DFT results

PBEsol+DMFT at 600 K, paramagnetic gives tetragonal AlVBO4 (space group P4_122, #91) a largest instantaneous local moment along one axis by DMFT of 2.89 μB, a paramagnet's largest lasting local moment along one axis by DMFT of 2.76 μB and a gap of the paramagnet by DMFT of 1.4 eV.
PBEsol+DMFT at 600 K, paramagnetic gives VWO4 (space group Pbcn) a largest instantaneous local moment along one axis by DMFT of 2.93 μB, a paramagnet's largest lasting local moment along one axis by DMFT of 2.79 μB and a paramagnet's gap by DMFT of 1.0 eV.
PBEsol+DMFT at 600 K, paramagnetic gives trigonal Mg2V3S5 (space group P-3m1, #164) a largest instantaneous local moment along one axis by DMFT of 3.03 μB, a paramagnet's largest lasting local moment along one axis by DMFT of 2.89 μB and a gap of the paramagnet by DMFT of 0.9 eV.
PBEsol+DMFT at 600 K, paramagnetic predicts that tetragonal Fe2SiO4 (iron(II) orthosilicate) (space group I-42d, #122) has a largest instantaneous local moment along one axis by DMFT of 3.89 μB, a paramagnet's largest lasting local moment along one axis by DMFT of 3.87 μB and a gap of the paramagnet by DMFT of 3.2 eV.
PBEsol+DMFT at 600 K, paramagnetic gives cubic BaSrRuNbO6 (space group F-43m, #216) a largest instantaneous local moment along one axis by DMFT of 1.40 μB, a paramagnet's largest lasting local moment along one axis by DMFT of 0.82 μB and a paramagnet's gap by DMFT of 0.0 eV.
PBEsol+DMFT at 600 K, paramagnetic predicts that tetragonal CrO(PO4) (space group P4/n, #85) has a largest instantaneous local moment along one axis by DMFT of 1.81 μB, a paramagnet's largest lasting local moment along one axis by DMFT of 1.00 μB and a gap of the paramagnet by DMFT of 1.4 eV.
PBEsol+DMFT at 600 K, paramagnetic predicts that orthorhombic La2CoO4 (space group Cmce, #64) has a largest instantaneous local moment along one axis by DMFT of 2.86 μB, a paramagnet's largest lasting local moment along one axis by DMFT of 2.80 μB and a gap of the paramagnet by DMFT of 1.7 eV.
r²SCAN+DMFT at 600 K, paramagnetic gives rhombohedral CrVO3 (space group R3c, #161) a largest instantaneous local moment along one axis by DMFT of 3.00 μB, a paramagnet's largest lasting local moment along one axis by DMFT of 2.86 μB and a gap of the paramagnet by DMFT of 1.2 eV.